PdSn₄P₂ in #10
functional: r²SCAN+rVV10
mean atoms-in-molecules (AIM) charge on Pd: -0.81 e
mean atoms-in-molecules (AIM) charge on Sn: 0.65 e
mean atoms-in-molecules (AIM) charge on P: -0.90 e

NaBeScTe₃ in #63
functional: r²SCAN+rVV10
Na-site Vzz: -0.26 ×10²¹ V/m²
Na-site field-gradient asymmetry parameter: 0.03
magnitude of the Na quadrupole coupling constant: 0.649 MHz
position of the highest-frequency peak in the sodium NQR spectrum: 0.325 MHz
Be-site Vzz: 0.173 ×10²¹ V/m²
Be-site field-gradient asymmetry parameter: 0.82

Cu3ReCl2F6 in C2/m
functional: r²SCAN+rVV10
Re local moment: 1.32 μ_B

LiSmS2 in R-3m
functional: r2SCAN meta-GGA
conduction-band density-of-states effective mass: 1.2 m_e
effective density of states at the conduction band edge at 300 K: 3.2e+19 cm^-3
energy offset of the second conduction band from the first: 3.11 eV
mh*: 0.96 m_e
density of states effective mass of holes: 2.3 m_e
effective DOS Nv (T = 300 K): 8.5e+19 cm^-3

Bi3ScMo2O12 in C2/c
functional: r2SCAN meta-GGA
dNN(Mo–O): 1.74 Å
dNN(Sc–O): 2.09 Å
dNN(Bi–O): 2.16 Å

Zr₁₁VO₂₄ in #25
functional: r²SCAN+U
B/G: 3.40
longitudinal sound velocity vL: 6.72 km s⁻¹
shear wave velocity: 3.09 km s⁻¹
average elastic wave velocity vm: 3.48 km s⁻¹
Debye temp.: 463 K
theoretical minimum κL: 1.4 W m-1 K-1

Cs₃PaSe₃ in #12
functional: r²SCAN+rVV10
energy above the convex hull: 98 meV atom⁻¹
crystal binding energy relative to isolated atoms: 3.84 eV atom⁻¹
theoretical density: 4.88 g cm⁻³
ΔHf (incl. SOC): -1.362 eV atom⁻¹

FeSnF₆ in #2
functional: r²SCAN+U
Fe-site Vzz: 20.4 ×10²¹ V/m²
Fe-site field-gradient asymmetry parameter: 0.05
Sn-site Vzz: 2.29 ×10²¹ V/m²
Sn-site field-gradient asymmetry parameter: 0.87